formula & symmetry & method & absorption of a small sphere in water (400 to 700 nm) [μm²/μm³] & absorption of a small sphere in water (700 to 1350 nm) [μm²/μm³] \\
\hline
PdSb2O4 & P4/ncc & r²SCAN & 4.1 & 1.0 \\
Pt$_8$Ga$_2$Ge & C2/m & r²SCAN & 15 & 4.5 \\